Simulation summary

HSE06@PBE predicts that an isolated sheet of CdMgCl4 has an EA of 3.41 eV.
PBE+D3 predicts that SnZnCSe (I2_12_12_1) (uniaxial strain ∥ [010]: +0.75%) has an energy relative to the unstrained structure of 0.201 meV per atom and an axial stress under uniaxial loading (tensile positive) of 0.511 GPa.
PBEsol predicts that TiRuO4 (Pmn21) (-2.25% uniaxial strain along [001]) has a volume per atom of 10.3 Å³/atom.
r2SCAN predicts that Sn2LaNaO6 (I-42m) has a volume per atom of 12.9 Å³/atom.